- (110)-oriented orthorhombic Fr₂Se₃ surface in No. 36, 13.0-Å-thick slab: DFT (PBEsol) electron affinity 2.8 eV